Compound & Symmetry & System & Functional & Result & experiment \\
\hline
PtGe & Pm-3m & - & LDA & calculated band gap 0.00 eV & PtGe (phase not stated): band gap 0 eV (a metal, no gap) \\
half-Heusler MnPtSb & - & - & r2SCAN & bulk modulus 119 GPa & - \\
PbO & P4/nmm & - & rVV10 & elastic constant C33 24.44 GPa; elastic constant C44 17.42 GPa & - \\
rhombohedral BiSbTe$_{3}$ & R3m, No. 160 & ε$_{biax}$ = -0.75% in the (0001) plane & CHGNet 0.3.0+D3(BJ) (machine-learned potential) & lowest optical phonon at the zone centre (negative if imaginary) 21.54 cm⁻¹ & - \\